First-principles data

At the PBE+U level, Co$_{6}$O$_{16}$SeSr$_{4}$ (space group Fmm2, no. 42) shows a cell parameter a of 13.77 angstrom, a b-axis lattice constant of 13.78 angstrom and a lattice constant c of 9.765 angstrom.